Calculations on Ga₂Ge₃Te₆ in R3m ((0001) plane strained biaxially by +2%) with rev-vdW-DF2 yield a (0001) out-of-plane strain of -2.214 %.